Q: What does AM05 give for AgPd (P3m1) (-2.4% biaxial strain in the (11-20) plane)?
A: The atomic volume is 15.3 Å³ per atom.

Q: What does DFT-PBEsol give for HfO₆SnSr₂ (Fm3̄m)?
A: The atomic volume is 13.6 Å³ per atom.

Q: What does DFT-PBE give for CoMnNb₂Sb₂ (R3m) (ε_[112̄0] = -1.5%, uniaxial)?
A: The atomic volume is 17.7 Å³ per atom.

Task: estimate the GFN1-xTB (tight binding) result for CuAu-ordered AlGaAs2 (P-4m2) (+1.5% biaxial strain in the (110) plane).
Answer: atomic volume 23.1 Å³ per atom